First-principles data

Compound & Space group & Case & Functional & Remark & Result \\
\hline
BiMg$_2$CaN & P4/mmm, No. 123 & temperature: 300, grain: 50 & Boltzmann equation in PET-MAD, on a structure that the potential relaxed and DFT didn't & - & average κ$_L$ at room temperature (MLIP, BTE) 5.33 W/mK; lattice thermal conductivity along the most conductive direction at room temperature from the Boltzmann transport equation with a machine-learned potential 5.81 W/mK; smallest eigenvalue of κ$_{lat}$ (ML potential, phonon BTE, T = 300 K) 4.36 W/mK; κ$_L$ anisotropy (max/min) at room temperature from the phonon BTE with an ML potential 1.33; κ$_L$,avg (300 K, isotopically pure, BTE, MLIP) 5.41 W/mK; average phonon linewidth as a percentage of frequency at room temperature from a BTE calculation with a machine learning potential (MLP) 2.39 % \\
NiMg$_2$O$_3$ & P$\bar{3}$m1, No. 164 & temperature: 300 & r2SCAN+U & without scattering by spins & maximum directional κ$_L$ at room temperature from the r2SCAN+U phonon Boltzmann transport equation 27.48 W/mK; directionally averaged isotopically pure lattice thermal conductivity κ$_{lat}$ at room temperature from the Boltzmann transport equation with r²SCAN+U 26.26 W/mK; a-axis lattice thermal conductivity κ$_{lat}$ at room temperature (r2SCAN+U, phonon BTE) 27.48 W/mK; lattice thermal conductivity along the b axis at room temperature (BTE, r2SCAN+U) 27.48 W/mK; c-axis lattice thermal conductivity at room temperature from the Boltzmann transport equation with r2SCAN+U 18.81 W/mK \\
Sn$_2$In$_8$O$_{15}$ & C2/c, No. 15 & (10$\bar{1}$) surface plane & r2SCAN & - & electron work function 4.24 eV \\
In3GaBi4 & P-43m & - & r2SCAN & - & hyperbolic window width ΔE 0.00 eV; C* 4; L* value 78; a* (CIE 1976 L*a*b*) 1; colour coordinate b* 4; minimum ħω_p over polarizations 3.41 eV \\